{"formula": "monoclinic In₂Na₂S₃Te", "sg": "No. 5", "xc": "PBEsol", "mean bond length between the In site and its 3 nearest neighbours [angstrom]": 2.470}
{"formula": "Ga2InN2Sb", "sg": "Cm", "xc": "PBEsol", "mean bond length between the In site and its 3 nearest neighbours [angstrom]": 2.233}